MoRh3Zn2 [P4/mmm] by r2SCAN => interband part of Im ε(ω) at a photon energy of 3 eV 19, interband part of Im ε(ω) at a photon energy of 5 eV 7.8
Cu2ZnF8 [P4/mcc] by r2SCAN => main component Vzz of the EFG tensor at Zn 0.69 ×10²¹ V/m², asymmetry parameter of the electric field gradient at Zn 0.00, magnitude of e²qQ/h at the Zn site 2.02 MHz, highest NQR transition frequency for Zn 0.607 MHz, main component Vzz of the EFG tensor at Cu -24.1 ×10²¹ V/m², asymmetry parameter of the electric field gradient at Cu 0.04
NiAuBi2 [P-3m1] by r2SCAN => formation energy from the elements -0.01 eV/atom
monoclinic Cs2BH4 [P21/m] by HSE06 => calculated electronic band gap 0.00 eV
orthorhombic BaSn3Te4 [Cmmm] by r²SCAN+rVV10 => occupied Te 5s band center relative to the valence band maximum -11.09 eV, Te 5p electron count per atom (filled states) 4.6, occupied Te 5p band center relative to the valence band maximum -2.45 eV
orthorhombic Ca2AuGe2Si [Fmmm] by r2SCAN => density of states at the Fermi level 0.14 per eV per atom
orthorhombic SrAg2Al [Pnma] by r2SCAN => dip position in the reflection spectrum 620 nm, reflectivity at the bottom of the spectral dip 61 %
monoclinic SrLa5As6 [C2/m] by r²SCAN+rVV10 => occupied As 4p band centre relative to EF -1.10 eV
tetragonal TaNb14Sn [P4/mmm] by r2SCAN => formation energy from the elements -0.04 eV/atom
orthorhombic Fr2CrS2 [Ibam] by r²SCAN+rVV10 => main component Vzz of the EFG tensor at S -2.67 ×10²¹ V/m², asymmetry parameter of the electric field gradient at S 0.60, magnitude of e²qQ/h at the S site 4.48 MHz, highest NQR transition frequency for S 2.37 MHz
tetragonal Ag3Au12Sn [P4/mmm] by r2SCAN => formation energy from the elements -0.03 eV/atom
tetragonal TiNbSb [I4/mmm] by r2SCAN => V/N 19.6 Å^3/atom